{"compound": "Ac2SiBr2", "system": "neutral Si-on-Br antisite in a sheet, 35-atom cell, from the pure elements", "method": "PET-OMat-S (machine-learned potential)", "formation energy [eV]": 3.10}
{"compound": "Ba3Ti2S7", "space_group": "No. 139", "system": "neutral barium-site vacancy (9-fold site), 24-atom simulation cell, with respect to the elemental phases", "method": "r2SCAN+SOC", "remark": "doubtful: it includes the strain energy of another functional's geometry", "formation energy [eV]": 7.25}
{"compound": "TaMo4CN4", "space_group": "No. 156", "system": "neutral molybdenum-site vacancy (site 4 of 4), 40-atom simulation cell, with respect to the elemental phases", "method": "DFT (LDA)", "remark": "doubtful: it includes the strain energy of another functional's geometry", "formation energy [eV]": 3.98}
{"compound": "ordered Hg0.5Zn0.5Se0.5Te0.5", "space_group": "No. 156", "system": "neutral mercury-on-zinc antisite defect (next to 4 Te), 32-atom simulation cell, with respect to the elemental phases", "method": "hybrid DFT (HSE06)", "remark": "doubtful: it includes the strain energy of another functional's geometry", "formation energy [eV]": 0.82}
{"compound": "K2Zn3O4", "space_group": "No. 15", "system": "neutral oxygen-site vacancy (site 1 of 2), 36-atom simulation cell, with respect to the elemental phases", "method": "hybrid DFT (HSE06)", "remark": "doubtful: it includes the strain energy of another functional's geometry", "formation energy [eV]": 3.92}
{"compound": "Mo4Al3", "space_group": "No. 139", "system": "neutral molybdenum-site vacancy (next to 6 Al and 8 Mo), 35-atom cell, Al-rich growth conditions", "method": "DFT (LDA)", "remark": "doubtful: it includes the strain energy of another functional's geometry", "formation energy [eV]": 3.00}
{"compound": "MgLa7", "space_group": "Fm-3m", "system": "neutral La vacancy (next to 10 La and 2 Mg), 32-atom cell, Mg-rich", "method": "hybrid DFT (HSE06)", "remark": "doubtful: it includes the strain energy of another functional's geometry", "formation energy [eV]": 1.54}
{"compound": "RuPt2Ni2Al5", "space_group": "P4mm", "system": "neutral Pt-on-Ni antisite (14-fold site), 40-atom cell, from the pure elements", "method": "hybrid DFT (HSE06)", "remark": "doubtful: it includes the strain energy of another functional's geometry", "formation energy [eV]": -0.96}
{"compound": "Hf3Ti7Ga3Sb3", "space_group": "No. 189", "system": "neutral titanium-on-antimony antisite defect, 32-atom simulation cell, with respect to the elemental phases", "method": "TM", "remark": "doubtful: it includes the strain energy of another functional's geometry", "formation energy [eV]": 2.27}
{"compound": "Ba2ThCu2Se5", "space_group": "No. 12", "system": "neutral copper-site vacancy, 30-atom simulation cell, with respect to the elemental phases", "method": "hybrid DFT (HSE06)", "remark": "doubtful: it includes the strain energy of another functional's geometry", "formation energy [eV]": 1.50}
{"compound": "HfTi3Cu2", "space_group": "P4mm", "system": "neutral Ti vacancy (12-fold site), 24-atom cell, from the pure elements", "method": "DFT (PBEsol)", "formation energy [eV]": 2.77}
{"compound": "ZrPd14Au", "space_group": "No. 123", "system": "neutral zirconium-on-palladium antisite defect (site 5 of 5), 32-atom simulation cell, with respect to the elemental phases", "method": "r2SCAN+rVV10", "formation energy [eV]": -3.00}